Simulation summary

NbPt3 in Pm-3m / AM05 / heat of formation -0.51 eV per atom
tetragonal AlZr$_{4}$ in I4/m, #87 / SevenNet-0 (machine-learned potential) / heat of formation -0.21 eV per atom
tetragonal BiCuOPd in P4/nmm, #129 / WC (remark: doubtful: it includes the strain energy of another functional's geometry) / heat of formation -0.26 eV per atom
hexagonal Pt$_{2}$Sc$_{3}$Sn$_{3}$ in P-62m, #189 / PET-OMat-S (machine-learned potential) / heat of formation -0.91 eV per atom